Q: What does r2SCAN+rVV10 give for NaLuSe2 (R-3m)?
A: The formation enthalpy is -1.93 eV atom⁻¹.